DFT results

When the reaction CHF$_{2}$OCH$_{3}$(g) → CHF$_{2}$(g) + OCH$_{3}$(g) (parent molecule: difluoromethyl methyl ether) is calculated with ωB97M-V//ωB97X-D3(BJ) (remark: not checked against measurements), the bond dissociation energy at 0 K is 4.28 eV.

When the gas-phase dissociation Hf(MeCp)(NMe2)2 → Hf(MeCp)(NMe2) + NMe2 is calculated with B2GP-PLYP-D3(BJ)//ωB97X-D3(BJ) (remark: not checked against measurements; a ground state's spin is unsure), the bond dissociation energy at 0 K is 4.08 eV.

When the gas-phase dissociation Ni(MeCp)(OH) → Ni(MeCp) + OH is calculated with r2SCAN-D4//ωB97X-D3(BJ) (remark: not checked against measurements), the bond dissociation energy at 0 K is 4.42 eV.

We ran PBE0-D3(BJ)//ωB97X-D3(BJ) on the gas-phase dissociation NbCl5(AsH3) → NbCl5 + AsH3 (remark: not checked against measurements) and found that its bond dissociation energy at 0 K is 0.47 eV.

When H atom loss from gaseous SiH$_{2}$(NiPr$_{2}$) to form SiH(NiPr$_{2}$) is calculated with B2GP-PLYP-D3(BJ)//ωB97X-D3(BJ) (remark: not checked against measurements), the bond dissociation energy at 0 K is 2.11 eV.

When the gas-phase dissociation Ni(CO)3(NCMe) → Ni(CO)3 + MeCN (NCMe: acetonitrile) is calculated with r2SCAN-D4//ωB97X-D3(BJ) (remark: not checked against measurements), the bond dissociation energy at 0 K is 0.82 eV.

We ran ωB97M-V//ωB97X-D3(BJ) on the reaction MgH(OH)(g) → MgH(g) + OH(g) (remark: not checked against measurements) and found that its bond dissociation energy at 0 K is 4.77 eV.

When the Sb + CF$_{3}$ dissociation channel of the isolated Sb(CF$_{3}$) molecule is calculated with r2SCAN-D4//ωB97X-D3(BJ) (remark: not checked against measurements), the bond dissociation energy at 0 K is 1.96 eV.

When the gas-phase dissociation CHF2OCH3 → CHF2OCH2 + H (parent molecule: difluoromethyl methyl ether) is calculated with B2GP-PLYP-D3(BJ)//ωB97X-D3(BJ) (remark: not checked against measurements), the bond dissociation energy at 0 K is 4.16 eV.

When the gas-phase dissociation RuMeCl3 → RuMeCl2 + Cl is calculated with r2SCAN-D4//ωB97X-D3(BJ) (remark: not checked against measurements; a ground state's spin is unsure), the bond dissociation energy at 0 K is 2.77 eV.

When the gas-phase dissociation C6H5I → Ph + I (parent molecule: iodobenzene) is calculated with CCSD(T)//ωB97X-D3(BJ) (remark: not checked against measurements), the bond dissociation energy at 0 K is 2.84 eV.

We ran B2GP-PLYP-D3(BJ)//ωB97X-D3(BJ) on the gas-phase dissociation MeCH=NH → HCNH + CH3 (parent molecule: ethanimine) (remark: not checked against measurements) and found that its bond dissociation energy at 0 K is 3.72 eV.

When F atom loss from gaseous SnF(NH$_{2}$) to form Sn(NH$_{2}$) is calculated with ωB97M-V//ωB97X-D3(BJ) (remark: not checked against measurements), the bond dissociation energy at 0 K is 5.24 eV.

When bond scission in a free Mo(CO)₄(PF₃) molecule to form Mo(CO)₄ and PF₃ is calculated with PBE0-D3(BJ)//ωB97X-D3(BJ) (remark: not checked against measurements), the bond dissociation energy at 0 K is 1.55 eV.

We ran CCSD(T)//ωB97X-D3(BJ) on Cl atom loss from gaseous SbClBr$_{2}$ to form SbBr$_{2}$ (remark: not checked against measurements) and found that its bond dissociation energy at 0 K is 3.28 eV.

When the reaction ZrCl$_{3}$(NSi$_{2}$H$_{6}$)(g) → ZrCl$_{3}$(g) + NSi$_{2}$H$_{6}$(g) is calculated with r2SCAN-D4//ωB97X-D3(BJ) (remark: not checked against measurements), the bond dissociation energy at 0 K is 4.44 eV.

We ran ωB97M-V//ωB97X-D3(BJ) on the gas-phase dissociation SiCl3(dmp) → SiCl2(dmp) + Cl (dmp: 3-dimethylaminopropyl) (remark: not checked against measurements) and found that its bond dissociation energy at 0 K is 4.60 eV.

We ran ωB97M-V//ωB97X-D3(BJ) on the reaction GaO(OH)(g) → GaO(g) + OH(g) (remark: not checked against measurements) and found that its bond dissociation energy at 0 K is 3.66 eV.

When F atom loss from gaseous MoF$_{2}$Cl$_{3}$ to form MoFCl$_{3}$ is calculated with r2SCAN-D4//ωB97X-D3(BJ) (remark: not checked against measurements), the bond dissociation energy at 0 K is 3.81 eV.

When the gas-phase dissociation TaF4(OiPr) → TaF4 + OiPr is calculated with B2GP-PLYP-D3(BJ)//ωB97X-D3(BJ) (remark: not checked against measurements), the bond dissociation energy at 0 K is 4.91 eV.

We ran PBE0-D3(BJ)//ωB97X-D3(BJ) on the gas-phase dissociation MoCl3(NEt2) → MoCl2(NEt2) + Cl (remark: not checked against measurements) and found that its bond dissociation energy at 0 K is 3.42 eV.

When the gas-phase dissociation MoF3Cl2 → MoF3Cl + Cl is calculated with ωB97M-V//ωB97X-D3(BJ) (remark: not checked against measurements), the bond dissociation energy at 0 K is 2.33 eV.

We ran CCSD(T)//ωB97X-D3(BJ) on O atom loss from gaseous PO(OH)$_{2}$ to form P(OH)$_{2}$ (remark: not checked against measurements) and found that its bond dissociation energy at 0 K is 5.39 eV.

We ran B2GP-PLYP-D3(BJ)//ωB97X-D3(BJ) on the gas-phase dissociation CF2 → CF + F (remark: not checked against measurements) and found that its bond dissociation energy at 0 K is 5.19 eV.